RbBi2IF6 (space group Imm2) | r²SCAN+rVV10 | calculated band gap 3.70 eV
Li₄FeN₂ (space group P1̄) | r²SCAN | calculated band gap 0.70 eV
LiBiTe₂ (space group R3̄m), start: r²SCAN | GW (G0W0@r²SCAN) | calculated band gap 1.57 eV
NaAgI₂ (space group I4̄2d) | r²SCAN+rVV10 | calculated band gap 2.80 eV
Li2GaBO4 (space group C2221) | HSE06 | calculated band gap 6.37 eV
MgCd2WO6 (space group C2/m) | HSEsol | calculated band gap 3.75 eV
LuOCl (space group R-3m) | HSE06 | calculated band gap 6.06 eV
KF·2H2O (space group Pmc21) | PBE | calculated band gap 5.17 eV